At the r2SCAN on HSE06 geometries level, a complex of a substitutional boron atom and the nickel interstitial in diamond cubic elemental silicon (No. 227) (charge 0, spin 1/2, about Cs symmetry, nucleus: Si with 4 Si at 2.35 to 2.37 Å, 4.68 Å from the atom with the most spin) (remark: another electronic state than HSE06's; the isotropic part lacks core polarization) shows an isotropic ²⁹Si hyperfine coupling a of -1.94 MHz and an axial ²⁹Si hyperfine coupling b (A∥ = a + 2b) of -2.05 MHz.

According to r2SCAN on HSE06 geometries, a complex of a silicon-on-hafnium antisite and an oxygen monovacancy in zircon-type hafnium(IV) silicate (charge +1, spin 1/2, about Cs symmetry, nucleus: Si with 5 O at 1.69 to 1.98 Å and 1 Si at 2.54 Å, part of the defect, 4.28 Å from the atom with the most spin) (remark: this charge is never the stable one; the isotropic part lacks core polarization) has an isotropic ²⁹Si hyperfine coupling a of -1.20 MHz and an axial ²⁹Si hyperfine coupling b (A∥ = a + 2b) of -0.42 MHz.

At the PBEsol on HSE06 geometries level, a complex of a chlorine substitutional on carbon and a vanadium substitutional on silicon in 4H-carborundum (4H polytype, charge +2, spin 1, on the quasi-cubic site of C and the quasi-cubic site of Si, about C3v symmetry, nucleus: Si with 4 C at 1.89 to 1.96 Å, 4.37 Å from the atom with the most spin) (remark: the isotropic part lacks core polarization) shows an isotropic ²⁹Si hyperfine coupling a of 1.73 MHz and an axial ²⁹Si hyperfine coupling b (A∥ = a + 2b) of 0.25 MHz.

At the HSE06 hybrid DFT level, a complex of a germanium substitutional on silicon and a sulfur substitutional on oxygen in α-quartz silicon(IV) oxide (charge +1, spin 1/2, about C1 symmetry, nucleus: Si with 3 O at 1.58 to 1.59 Å and 1 S at 2.18 Å, 2.18 Å from the atom with the most spin) (remark: the isotropic part lacks core polarization) shows an isotropic ²⁹Si hyperfine coupling a of 20.0 MHz and an axial ²⁹Si hyperfine coupling b (A∥ = a + 2b) of 0.49 MHz.

At the HSE06 hybrid DFT level, Hf on Si's site next to P on Si's site in beta-Si3N4 (P63/m) (charge 0, spin 1/2, about C1 symmetry, nucleus: Si with 4 N at 1.73 to 1.74 Å, 4.61 Å from the atom with the most spin) (remark: this charge is never the stable one; the isotropic part lacks core polarization) shows an isotropic ²⁹Si hyperfine coupling a of -62.3 MHz and an axial ²⁹Si hyperfine coupling b (A∥ = a + 2b) of -3.90 MHz.

At the PBEsol on HSE06 geometries level, a silver substitutional on silicon in zinc-blende SiGe (an ordered alloy, charge +1, spin 1, about Cs symmetry, nucleus: Si with 4 Ge at 2.40 Å, 10.05 Å from the atom with the most spin, mean of 2 alike) (remark: the isotropic part lacks core polarization) shows an isotropic ²⁹Si hyperfine coupling a of -3.75 MHz and an axial ²⁹Si hyperfine coupling b (A∥ = a + 2b) of -1.17 MHz.